DFT results

Crystal, Case, Theory, Remark, Energy relative to the monoclinic film [meV per formula unit]
antipolar orthorhombic (Pbca) Hf0.5Zr0.5O2 with Si on 6.25% of the cation sites, "clamped to the polar phase's (001) plane at +1% biaxial strain, in its own lowest orientation, one quasi-random Hf15Zr15Si2O64 cell", LDA, not checked against measurements, 69.7